First-principles data

## CePdSb (P6₃/mmc, hexagonal)
PET-OMat-S (machine-learned potential) results
elastic constant C44: 31.32 GPa
Poisson's ratio (Hill average): 0.314
longitudinal speed of sound in a polycrystal: 3.686 km/s
transverse speed of sound in a polycrystal: 1.918 km/s
elastic Debye temperature: 219.5 K

## Cd3S2Te (P63mc)
PBEsol+D3(BJ) results
energy of formation: -0.48 eV per atom